At the DFT (PBEsol) level, ordered Sr0.5Ca0.5WO4 (I-4) shows a G_VRH of 32.50 GPa, a VRH Young's modulus of 85.32 GPa, a c11 of 130.9 GPa, a c12 of 64.00 GPa and a c13 of 45.90 GPa.
At the PET-MAD-S 1.6+D3(BJ) (machine-learned potential) level, Ag5Ba2BiSe6 (C2/m) shows a G_VRH of 19.82 GPa, a VRH Young's modulus of 52.39 GPa, a max. Γ phonon freq. (computed cell) of 224.0 cm-1, a Poisson's ratio (Hill) of 0.322, a polycrystalline longitudinal sound velocity of 3.299 km/s and a transverse sound velocity v_t of the polycrystalline aggregate of 1.691 km/s.
According to optB88-vdW, ordered Ba0.5Ca0.5AgAs (P-3m1) has a G_VRH of 28.55 GPa, a VRH Young's modulus of 72.15 GPa, a c11 of 112.4 GPa, a c12 of 44.74 GPa, a c13 of 25.61 GPa and a c33 of 64.96 GPa.
According to PET-OMAD-S (machine-learned potential), NbRhSi (F-43m) has a G_VRH of 83.85 GPa, a VRH Young's modulus of 218.4 GPa, a c11 of 277.8 GPa, a c12 of 137.1 GPa, a c44 of 94.26 GPa and a Poisson's ratio (Hill) of 0.302.